Computed values

## H2CdGeO4 (space group Pm)
PBE results
electron effective mass: 0.25 electron masses

## Li5SbO5 (space group C2/m)
PBE results
electron effective mass: 0.55 electron masses

## NaLiH2 (sodium lithium hydride) (space group P4/mmm)
PBE results
remark: doubtful
electron effective mass: 0.47 electron masses

## PbSnSSe (space group Amm2)
LDA results
remark: doubtful
electron effective mass: 0.12 electron masses